First-principles data

r2SCAN on r2SCAN+rVV10 geometries run on gaseous butanethiol (BuSH), S atom (bonded to H and C), isolated, in vacuum finished: ground-state q_Bader(S) = 0.03 e, Q_Bader of S (final state, incl. core-hole charge) = 0.03 e
detailed balance with unit sticking on rev-vdW-DF2 run on Hacac* on Ru(10-11), Hacac: acetylacetone (enol) (remark: this method missed its lab check on binding energies) finished: log10 of the desorption rate constant in s⁻¹ at 200 °C = -3.0, log10 of the desorption rate constant in s⁻¹ at 300 °C = 1.0, log10 of the desorption rate constant in s⁻¹ at 400 °C = 3.7
r2SCAN+rVV10 run on unsupported (011) nanosheet comprising 8 cationic layers of orthorhombic Pca21-HfO2, slab at +3% equibiaxial strain, polar axis along [001], coverage of 1 OH⁻ (positive face) and 1 H⁺ (negative face) per 39 Å² (remark: not checked against measurements; sensitive to the arrangement of H) finished: vacuum-level shift on going from the negatively to the positively polarised face = 1.80 eV
r2SCAN + Landauer transport run on P at the Σ5 (001) twist grain boundary in fcc Cu, substituting for Cu, 1.56 solute atoms per nm² (remark: this method missed its lab check on pure metals' clean boundaries; the solute changed the boundary's structure; may not be converged) finished: solute-induced increase in specific grain boundary resistance = 0.15 fΩ m², area-specific resistance = 0.309 fΩ m², average probability of electron reflection = 25.5 %, Landauer conductance per unit area = 0.8250 ×10¹⁵ S/m²